First-principles data

We ran HSE06 on Mg on Ga's site with added H near the interface of pseudomorphic Al0.25Ga0.75N on GaN(0001) (4.0 Å into the Al0.25Ga0.75N from interface 1, the Ga face, (0001), of GaN against Al0.25Ga0.75N) (remark: one site in one model; shallow levels aren't counted) and found that its lowest-energy charge state over the entire GaN bandgap is 0.00 e.
We ran HISS on an interfacial N dangling bond backed by three Ga, with H added, in Si3N4 on the polar faces of GaN (Si3N4/GaN interface 2, nitrogen-polar (000-1) orientation of the GaN, 1.0 Å into the GaN) (remark: one site in one model; shallow levels aren't counted; a lower structure may be missing; a form with H as a separate proton is probably lower) and found that its lowest-energy charge state over the entire GaN bandgap is 0.00 e.
When C replacing Ga near the interface between an Al2O3 overlayer and GaN(0001) (Al2O3/GaN interface 1, gallium-polar (0001) orientation of the GaN, 5.9 Å into the GaN) is calculated with r²SCAN (remark: one site in one model; shallow levels aren't counted), the lowest-energy charge state over the entire GaN bandgap is 1 e.
When the Se_N substitutional at a three-Ga-backed N dangling-bond site near the HfO2/GaN(0001) interface (HfO2/GaN interface 2, nitrogen-polar (000-1) orientation of the GaN, 1.2 Å into the GaN) is calculated with HISS (remark: one site in one model; shallow levels aren't counted), the lowest-energy charge state over the entire GaN bandgap is 0.00 e.
We ran r²SCAN on V_N near the Al0.5Ga0.5N/GaN(0001) interface, with the Al0.5Ga0.5N pseudomorphic (3.6 Å into the GaN from interface 2 (N-face (000-1) GaN against Al0.5Ga0.5N), site bonded to 4 Ga) (remark: one site in one model; shallow levels aren't counted) and found that its lowest-energy charge state over the entire GaN bandgap is 1 e.
We ran HSE06 on the O_N substitutional at a three-Ga-backed N dangling-bond site near the Al2SiO5/GaN(0001) interface (Al2SiO5/GaN interface 2, nitrogen-polar (000-1) orientation of the GaN, 1.3 Å into the GaN) (remark: one site in one model; shallow levels aren't counted) and found that its lowest-energy charge state over the entire GaN bandgap is 0.00 e.